{"compound": "Ag2ZnAsS4", "space_group": "I-4", "system": "Se substituting for As, 1 in 4", "method": "LDA", "remark": "doubtful: it includes the strain energy of another functional's geometry", "energy of substitution [eV]": 1.2}
{"compound": "MoPt₂Si₃", "space_group": "Pmc2₁", "system": "Ir_Pt center (10-fold site), substituted fraction x = 1/8", "method": "GGA-PBEsol", "energy of substitution [eV]": 0.1}
{"compound": "Rh₇Ni₂", "space_group": "P-31m", "system": "Co_Ni center, substituted fraction x = 1/6", "method": "HSE", "energy of substitution [eV]": -0.1}
{"compound": "SiO₂", "space_group": "C2/m", "system": "Mg_Si center (site 1 of 2), substituted fraction x = 1/12", "method": "r²SCAN", "energy of substitution [eV]": 7.1}
{"compound": "Sc₃InAl₂N₆", "space_group": "Pm", "system": "Ti_Sc center (site 2 of 3), substituted fraction x = 1/6", "method": "WC", "remark": "doubtful: it includes the strain energy of another functional's geometry", "energy of substitution [eV]": 1.1}
{"compound": "YCo₂P₂", "space_group": "P-3m1", "system": "Bi_P center, substituted fraction x = 1/12", "method": "r2SCAN+SOC", "remark": "doubtful: it includes the strain energy of another functional's geometry", "energy of substitution [eV]": 3.3}
{"compound": "InGaPAs", "space_group": "P-4m2", "system": "Ge_P center (next to 4 In), substituted fraction x = 1/8", "method": "GGA-PBEsol", "energy of substitution [eV]": 1.2}
{"compound": "Sc₆CrTe₂", "space_group": "P-62m", "system": "S_Te center, substituted fraction x = 1/6", "method": "LDA", "remark": "doubtful: it includes the strain energy of another functional's geometry", "energy of substitution [eV]": -0.8}
{"compound": "Zr₂VMnGe₂", "space_group": "P-4m2", "system": "Cu_Mn center, substituted fraction x = 1/4", "method": "r2SCAN+rVV10", "remark": "doubtful: it includes the strain energy of another functional's geometry", "energy of substitution [eV]": 1.0}
{"compound": "Ga2AlAsSb2", "space_group": "Pm", "system": "Mg substituting for Ga (site 1 of 4), 1 in 8", "method": "LDA", "remark": "doubtful: it includes the strain energy of another functional's geometry", "energy of substitution [eV]": 0.6}
{"compound": "Y₂CdGe₂", "space_group": "P4/mbm", "system": "Zn_Cd center, substituted fraction x = 1/6", "method": "vdW-DF-C09", "remark": "doubtful: it includes the strain energy of another functional's geometry", "energy of substitution [eV]": 0.2}
{"compound": "Ca3Cu2Zn2P4", "space_group": "P-3m1", "system": "Sb substituting for P (3-fold site), 1 in 12", "method": "HSE", "energy of substitution [eV]": 0.9}
{"compound": "RuCo₂Cu", "space_group": "P4/mmm", "system": "Fe_Cu center, substituted fraction x = 1/8", "method": "GGA-PBEsol", "remark": "doubtful", "energy of substitution [eV]": -0.4}
{"compound": "orthorhombic perovskite LaGaO₃", "system": "Ca_La center, substituted fraction x = 1/8", "method": "HSE", "remark": "doubtful: it includes the strain energy of another functional's geometry", "energy of substitution [eV]": 4.8}
{"compound": "Al", "space_group": "I4/mmm", "system": "Mg_Al center, substituted fraction x = 1/36", "method": "rVV10", "remark": "doubtful: it includes the strain energy of another functional's geometry", "energy of substitution [eV]": 0.1}
{"compound": "Co₂AuSi₄", "space_group": "R-3m", "system": "Li_Au center, substituted fraction x = 1/4", "method": "PET-OMAD-S (machine-learned potential)", "energy of substitution [eV]": 0.3}